- LiCeCu2P2, (11-20) film, about 8 Å thick, with Lu for the outermost Ce: hybrid DFT (HSE06) net spin moment 0.1 μB per atom
- FeSO4 (Pmn21): HISS (remark: not the ground state) net spin moment 0.7 μB per atom
- RhCo2Ni intermetallic (P3m1), (11-20) face, 7.7 Å film: DFT-PBEsol net spin moment 1.2 μB per atom
- MnCu2SiS4 (100) (I-42m), 5.3 Å film: hybrid DFT (HSE06) net spin moment 0.6 μB per atom
- Zr2FeIn (P4/mmm): DFT (r2SCAN) (remark: doubtful: it relaxed to a cell whose proportions differ from the given one's by over 8%) net spin moment 0.2 μB per atom
- magnesium manganese zinc selenide MgMn4ZnSe6 (Amm2): hybrid DFT (HSE06) net spin moment 1.7 μB per atom
- RhCo5Ni2 (Pmmn), (100) surface, 10.1 Å film: vdW-DF2 net spin moment 1.4 μB per atom
- magnesium chromium oxide Mg2Cr2O7 (C2/m), (110) face, 14.8 Å film: DFT (r2SCAN) net spin moment 0.2 μB per atom
- yttrium iron carbide Y2FeC2 (C2/m), (001) face, 22.5 Å film: DFT-PBEsol net spin moment 0.2 μB per atom
- CoPtCu4 intermetallic (P-3m1), (10-10) face, 9.0 Å film: HSE12s net spin moment 0.4 μB per atom
- cerium palladium silicide CePd2Si2 (I4/mmm), (100) face, 4.1 Å film: DFT (r2SCAN) net spin moment 0.2 μB per atom
- sodium cobalt oxide Na3CoO2 (P42/mnm): DFT (LDA) net spin moment 0.3 μB per atom